DFT results

At the PBE level, ruthenium ditelluride (RuTe₂) (Pa3̄, No. 205) (+2% (001) biaxial strain) shows a total energy per atom referenced to zero strain of 14.56 meV per atom and a mean biaxial stress (tension positive) of 4.966 GPa.
At the PET-MAD-S 1.6 (machine-learned potential) level, Sn₄InAu₃ (P3̄m1, No. 164) (-0.75% (112̄0) biaxial strain) shows a total energy per atom referenced to zero strain of 0.458 meV per atom and a mean biaxial stress (tension positive) of -0.410 GPa.
According to GFN1-xTB (tight binding), ordered Sn₀.₂₅Si₀.₇₅ (P4̄m2, No. 115) (strained +2.4% in shear between [001] and [100]) has a total energy per atom referenced to zero strain of 1.678 meV per atom and a shear stress σ_s of 0.931 GPa.
At the SevenNet-l3i5 (machine-learned potential) level, rocksalt erbium antimonide (Fm3̄m, No. 225) (-2% (111) biaxial strain) shows a total energy per atom referenced to zero strain of 5.199 meV per atom and a mean biaxial stress (tension positive) of -1.429 GPa.
At the PET-OMAD-S (machine-learned potential) level, ordered Mg₀.₅Zn₀.₅Al₂O₄ (F4̄3m, No. 216) (+2.4% (001) biaxial strain) shows a total energy per atom referenced to zero strain of 8.291 meV per atom and a mean biaxial stress (tension positive) of 5.546 GPa.
According to PET-OMat-S (machine-learned potential), W₄Ti (Fmmm, No. 69) (+1.6% (001) biaxial strain) has a total energy per atom referenced to zero strain of 9.998 meV per atom and a mean biaxial stress (tension positive) of 6.000 GPa.
According to LDA, HfSiC₂ (P6₃mc, No. 186) (+1.5% (0001) biaxial strain) has a total energy per atom referenced to zero strain of 6.059 meV per atom and a mean biaxial stress (tension positive) of 5.012 GPa.
At the PET-OMat-S (machine-learned potential) level, Al₃Ag₂Ni (P4/mmm, No. 123) (+1.5% (001) biaxial strain) shows a total energy per atom referenced to zero strain of 1.782 meV per atom and a mean biaxial stress (tension positive) of 1.206 GPa.
At the PBEsol level, ordered In₀.₅Al₀.₅Sb (I4̄2d, No. 122) (+1% (001) biaxial strain) shows a total energy per atom referenced to zero strain of 1.330 meV per atom and a mean biaxial stress (tension positive) of 0.666 GPa.
According to rSCAN, monoclinic wolframite scandium niobate (biaxially strained by +2% in the (001) plane, cell otherwise fixed) has a total energy per atom referenced to zero strain of 10.89 meV per atom and a mean biaxial stress (tension positive) of 7.631 GPa.
According to MACE-MPA-0+D3(BJ) (machine-learned potential), magnesium germanium nitride (MgGeN₂) (R3̄m, No. 166) (-2% (0001) biaxial strain) has a total energy per atom referenced to zero strain of 13.89 meV per atom and a mean biaxial stress (tension positive) of -12.22 GPa.
According to PBE, w-boron arsenide (-2% (0001) biaxial strain) has a total energy per atom referenced to zero strain of 13.52 meV per atom and a mean biaxial stress (tension positive) of -8.036 GPa.
According to MACE-MPA-0 (machine-learned potential), Co₂Mo (Fd3̄m, No. 227) (uniaxial strain ∥ [001]: +0.75%) has a total energy per atom referenced to zero strain of 0.473 meV per atom and a uniaxial tensile stress (negative in compression) of 1.682 GPa.
According to r2SCAN+rVV10, SnSSe (C2/m, No. 12) (uniaxial strain ∥ [010]: -0.5%) (remark: doubtful: it includes the strain energy of another functional's geometry) has a total energy per atom referenced to zero strain of -0.073 meV per atom.
According to MACE-MPA-0 (machine-learned potential), fluorite-type strontium fluoride (+1.5% (001) biaxial strain) has a total energy per atom referenced to zero strain of 3.083 meV per atom and a mean biaxial stress (tension positive) of 1.900 GPa.
At the PBE level, chalcopyrite magnesium silicon nitride (uniaxial ε_[110] = -2.25%, ε_⊥ = 0) shows a total energy per atom referenced to zero strain of 5.614 meV per atom and a uniaxial tensile stress (negative in compression) of -7.319 GPa.